Crystal & Space group & Case & Method & Shortest Si–Al separation, defect charge 0 [Å] & off-center displacement of Si (charge state 0) [Å] \\
\hline
Al$_3$InAs$_4$ & P$\bar{4}$3m & Si substitutional on As (SiAs), chemically ordered alloy & HSE06 & 2.44 & 0.09 \\